With hybrid DFT (HSE06), we obtain for potassium zinc fluoride (K₄Zn₃F₁₀) (I4/mmm, #139) a theoretical bandgap of 6.5 eV.